Si(110):H (1 H per top Si), etch step (*Si)(*SiH)2Si• + C2F6(g) → (*Si)(*SiH)2SiF + CF3(CF2)(g) (the dangling bond taking F from C2F6), 1.25 nm² cell; r2SCAN+rVV10; Si-F distance at the transition state (a bond that the reaction forms): 2.08 Å; F-C distance at the transition state (a bond that the reaction breaks): 1.69 Å; lower bound on the transition state's imaginary frequency: 688 cm-1
amorphous SiO2 with an OH coverage of 4.1 nm⁻², etch step (*O)SiF3 + HF(g) + NH3(g) → *OH + NH3(g) + SiF4(g) (HF breaking the last Si-O back bond, with NH3 as the proton's relay; once the site has reacted with 2 HF), at a site where one Si atom starts bonded to F at 1.57, F at 1.57, F at 1.57, O at 1.59 Å, 1.45 nm² cell; r2SCAN+rVV10 (remark: one patch of a glass that a learned potential made; one site of one small amorphous model; the saddle covers only a later part of the step; the saddle may be that of another motion; the surface is metastable, as it has a lower form); Si-F distance at the transition state (a bond that the reaction forms): 1.56 Å; N-H distance at the transition state (a bond that the reaction forms): 1.02 Å; O-H distance at the transition state (a bond that the reaction forms): 0.97 Å; F-H distance at the transition state (a bond that the reaction breaks): 5.61 Å; N-H distance at the transition state (a bond that the reaction breaks): 2.23 Å; Si-O distance at the transition state (a bond that the reaction breaks): 2.70 Å